Simulation summary

r²SCAN+rVV10 predicts that a freestanding (100)-oriented tetragonal Hf0.5Zr0.5O2 (P42/nmc) thin film with a thickness of 8 cation layers (indexing cell 3.6 × 3.6 × 5.2 Å, alternate-plane Hf/Zr order, adsorbate per face: 1 O as peroxide per 37 Å²) (remark: not checked against measurements; it may have no barrier to the lower form; only metastable) has a cation layer 7 effective coordination number (layers numbered from the higher-vacuum-level side) of 7.2 and a cation layer 8 effective coordination number (layers numbered from the higher-vacuum-level side) of 5.7.
r²SCAN+rVV10 gives a Pca2_1 HfO2 (101) slab in vacuum (8 cation layers) (top and bottom surfaces each with 3 adsorbed HCl per 36 Å² cell, polar direction c) (remark: not checked against measurements; it may have no barrier to the lower form; only metastable) an effective coordination number CN_eff for cation plane 7, starting from the surface with positive polarization charge of 6.6 and an effective coordination number CN_eff for cation plane 8, starting from the surface with positive polarization charge of 6.2.